Calculated properties

Vacancy-mediated migration of Ir in MoP (molybdenum phosphide) (P-6m2) (substituting for P, as a complex with a vacant P site) was studied in optB86b-vdW on r2SCAN geometries (remark: not checked against measurements; an upper bound; activation energies built on it missed their lab check), where its activation energy for migration within the (001) plane equals 1.90 eV, its upper limit on the migration energy for diffusion in all three dimensions equals 3.57 eV and its highest saddle-point energy for solute jumps, relative to the most stable solute–vacancy pair equals 1.29 eV.
Within LC-ωPBE-D3(BJ)/SMD//B3LYP-D4, the silicon nitride wet-etch step in which two HF molecules cleave the Si-N bond of the model cluster Si(NH2)F2-N(SiH3)2 in water (3 more waters included explicitly, 1 mol dm⁻³ etchant with its components already associated, proceeds associatively) (remark: this method missed its lab check) is found to have a free energy of the Si–N bond-breaking transition state TS4 relative to the isolated reactants at 25 °C of -63.1 kJ mol⁻¹ and a ΔG(separated reactants → product complex) at 25 °C of -107.4 kJ mol⁻¹.
Within r2SCAN, an O atom (bonded to 1 Ga and 2 Zn; 2.41 Å from the defect) at interstitial H (charge -1; as H on metal; nearest metals Zn at 1.6 Å, Zn at 1.7 Å, Zn at 2.8 Å, Ga at 3.0 Å and Zn at 3.1 Å) in amorphous GaZnO_x (Ga/Zn = 2/1) (remark: not checked against measurements; a learned potential made the glass; usually not the lowest form at this charge; without the cell's charged background, about 0.2 eV higher per unit of positive charge; with the core hole its sign may differ) is found to have an initial-state O 1s core-level binding energy shift relative to the O average in the defect-free film of -0.26 eV and an initial-state ΔBE(O 1s) vs. the same atom without the defect of -0.25 eV.
the aqueous conversion of [Sn(C6H5O2)(H2O)2]⁺ (distorted seesaw, singlet, ligand bound by 1 phenolic O and 1 phenolic OH, protonated at coordinated phenolic O) to [Sn(C6H5O2)(H2O)]⁺ (trigonal pyramidal, singlet, ligand bound by 1 phenolic O and 1 phenolic OH, protonated at coordinated phenolic O) (balanced by liquid water; ligand, in any protonation state: catecholate) was studied in LC-ωPBE-D3(BJ)/SMD//B3LYP-D4 with no outer waters (remark: not checked against measurements), where its Gibbs energy change under standard-state conditions at 25 °C equals 8.4 kJ mol⁻¹.